BrCuI2(110) surface (P2_1/m, monoclinic), film 11.2 angstroms in thickness / r2SCAN (remark: doubtful: a missing or small moment may come from starting with too little spin, or none) / E_vac − E_F: 6.26 eV
Ti3W5 (C2/m, monoclinic), neutral W_Ti defect (next to 8 Ti and 6 W), W-rich case, periodic cell with 24 atoms / r2SCAN+SOC / defect formation enthalpy ΔH_f: -0.22 eV
Cd4S3Se (P-4m2, tetragonal), In_Cd defect (next to 2 S and 2 Se), site fraction 1/16 / vdW-DF-C09 / substitution energy E_sub: 0.68 eV
BiSc3Te2(110) surface (I4/mmm, tetragonal), film 11.7 angstroms in thickness / HSE03 (remark: doubtful: it includes the strain energy of another functional's geometry) / specific surface energy: 0.30 J m⁻²
Si8TiV2Zr (P1, triclinic), neutral Vac_Si defect (next to 6 Si, 2 Ti, 2 V and 2 Zr), 36-atom cell, μ_i = μ_i(pure element) / PET-OMat-S (machine-learned potential) / defect formation enthalpy ΔH_f: 0.60 eV
CuSc3 (Immm, orthorhombic) / PBEsol / electronic DOS in a window of about ±0.2 eV centered on the Fermi energy: 1.212 states/eV per atom / ⟨v_F⟩: 2.057 10⁵ m/s
NiRu4 (Immm, orthorhombic) / PBEsol / lowest q = 0 optical phonon frequency ν_opt (minus sign if imaginary): 119.2 cm-1
BeCd2SeTe2 (Imm2), (010) surface, 8.5 Å film / HSEsol / computed direct gap E_g,dir: 1.955 eV
Mo2CoNiSi2 (R3m), Sn substituting for Si (4-fold site), 1 in 8 / HSE06 (remark: doubtful: the k-mesh, or the interpolation on it, may be too coarse) / electronic DOS in a window of about ±0.4 eV centered on the Fermi energy: 0.616 states/eV per atom
SbSc2Se (P-6m2, hexagonal) / PET-OMat-S (machine-learned potential) / K_0: 71 GPa
BaMgBiF (P4/nmm) / PBEsol / lowest q = 0 optical phonon frequency ν_opt (minus sign if imaginary): 58.34 cm-1
Co5CrGa4(110) surface (P4/mmm, tetragonal), film 8.0 angstroms in thickness / r2SCAN (remark: doubtful) / E_vac − E_F: 4.61 eV
ClH4InNa2O4 (P4/nmm, tetragonal) / HSE06 / enthalpy of formation: -1.41 eV per atom
Ag2BInSe4 (I-4, tetragonal), Tl_In defect, site fraction 1/4 / HSE06 / substitution energy E_sub: 1.07 eV
Ag2Al7La3 (R-3m, rhombohedral) / AM05 / electronic DOS in a window of about ±0.4 eV centered on the Fermi energy: 0.422 states/eV per atom
RbGaSbH (P3m1), (11-20) surface, 8.7 Å film / r2SCAN / computed energy gap: 1.71 eV
BrCl (Cmcm), neutral Br vacancy, 32-atom cell, Br-rich / rev-vdW-DF2 / defect formation enthalpy ΔH_f: 0.97 eV
Cl2Ni6O19V6 (P1, triclinic), intermediate pair configuration / r2SCAN (remark: doubtful: the cells may differ in a second way, such as a distortion that only some of them made, so their differences needn't come from the stated change) / pair interaction energy (negative = attractive): -0.742 eV
La3Ag2NiSn3 (P-62m) / BEEF-vdW / computed energy gap: 0.00 eV
CoIrSi2Sr (I-4m2, tetragonal), Rh_Co defect, site fraction 1/5 / r2SCAN / substitution energy E_sub: -1.31 eV
Mo2Ti3, film, in (0001) orientation,, t_film ≈ 9 Å, surface ∥ parent {111}_cubic, outermost Ti → Nb / LDA / E_vac − E_F: 4.03 eV
HfTa2Te6 (C2/m, monoclinic) / r2SCAN+D3(BJ) / enthalpy of formation: -0.57 eV per atom
CsCeS2 (R-3m), (11-20) surface, 4.2 Å film / r2SCAN / specific surface energy: 0.48 J m⁻²
MgNiRh2 (I-4m2, tetragonal), neutral Mg_Rh defect (site 1 of 2), 32-atom cell, μ_i = μ_i(pure element) / HSE06 (remark: doubtful: it includes the strain energy of another functional's geometry) / defect formation enthalpy ΔH_f: -0.42 eV